Computed values

[r2SCAN] Cu2La2O2STe in P4mm, #99: highest linear electro-optical (Pockels) coefficient = 2.96 pm/V, (n³r)_max = 56.2 pm/V, largest electro-optic n³r normalised to the permittivity along the field = 2.49 pm/V
[r2SCAN] RuSSe in P213, #198: highest linear electro-optical (Pockels) coefficient = 0.24 pm/V, (n³r)_max = 14.3 pm/V, largest electro-optic n³r normalised to the permittivity along the field = 0.74 pm/V, refractive index = 3.935
[r2SCAN] Ag2BaF2SrTe2 in P4mm, #99: highest linear electro-optical (Pockels) coefficient = 1.44 pm/V, (n³r)_max = 21.9 pm/V, largest electro-optic n³r normalised to the permittivity along the field = 1.58 pm/V
[r2SCAN and r2SCAN+rVV10] AlCdCuTe3 in Cm, #8: highest linear electro-optical (Pockels) coefficient = 5.03 pm/V, (n³r)_max = 125 pm/V, largest electro-optic n³r normalised to the permittivity along the field = 11.9 pm/V
[r2SCAN] Al3LaO7Sr in Cmm2, #35: highest linear electro-optical (Pockels) coefficient = 0.36 pm/V, (n³r)_max = 1.96 pm/V, largest electro-optic n³r normalised to the permittivity along the field = 0.20 pm/V
[r2SCAN and r2SCAN+rVV10] Mg3CdTe4 in P-43m: highest linear electro-optical (Pockels) coefficient = 3.02 pm/V, (n³r)_max = 38.8 pm/V, largest electro-optic n³r normalised to the permittivity along the field = 4.90 pm/V, refractive index = 2.343
[r2SCAN] CaMg2O6W in R3, #146: highest linear electro-optical (Pockels) coefficient = 7.25 pm/V, (n³r)_max = 52.2 pm/V, largest electro-optic n³r normalised to the permittivity along the field = 3.35 pm/V
[r2SCAN and r2SCAN+rVV10] GeS in Imm2, #44: highest linear electro-optical (Pockels) coefficient = 10.7 pm/V, (n³r)_max = 186 pm/V, largest electro-optic n³r normalised to the permittivity along the field = 13.6 pm/V
[r2SCAN] Cu2Ga2S3Te in C2, #5: highest linear electro-optical (Pockels) coefficient = 4.67 pm/V, (n³r)_max = 117 pm/V, largest electro-optic n³r normalised to the permittivity along the field = 10.5 pm/V
[r2SCAN] CdSiN2 in I-42d: highest linear electro-optical (Pockels) coefficient = 0.41 pm/V, (n³r)_max = 5.25 pm/V, largest electro-optic n³r normalised to the permittivity along the field = 0.44 pm/V
[r2SCAN] B3Ba5BrO9 in C2221, #20: highest linear electro-optical (Pockels) coefficient = 0.07 pm/V, (n³r)_max = 0.41 pm/V, largest electro-optic n³r normalised to the permittivity along the field = 0.03 pm/V
[r2SCAN] CCdFKO3 in P-6c2, #188: highest linear electro-optical (Pockels) coefficient = 3.32 pm/V, (n³r)_max = 14.4 pm/V, largest electro-optic n³r normalised to the permittivity along the field = 1.64 pm/V
[r2SCAN and r2SCAN+rVV10] Mo2SSe3 in P3m1, #156: highest linear electro-optical (Pockels) coefficient = 2.54 pm/V, (n³r)_max = 42.6 pm/V, largest electro-optic n³r normalised to the permittivity along the field = 6.44 pm/V
[r2SCAN and r2SCAN+rVV10] BiGaTe in Cm: highest linear electro-optical (Pockels) coefficient = 6.42 pm/V, (n³r)_max = 168 pm/V, largest electro-optic n³r normalised to the permittivity along the field = 17.7 pm/V
[r2SCAN and r2SCAN+rVV10] defect chalcopyrite CdGa2Te4 in I-4, #82: highest linear electro-optical (Pockels) coefficient = 6.43 pm/V, (n³r)_max = 165 pm/V, largest electro-optic n³r normalised to the permittivity along the field = 14.5 pm/V
[r2SCAN and r2SCAN+rVV10] K2Se2 in P-62m, #189: highest linear electro-optical (Pockels) coefficient = 0.06 pm/V, (n³r)_max = 0.29 pm/V, largest electro-optic n³r normalised to the permittivity along the field = 0.06 pm/V